Crystal  Theory  Remark  Relative energy of substitutional Cl, referenced to the most stable Cl state there [eV]  Excess energy of the Cl_Ir–V_Ir defect complex over the most favorable Cl state there [eV]
Cl diffusion in bulk fcc Ir  RPBE  the same calculation in r2SCAN missed its lab check  0.10  0.00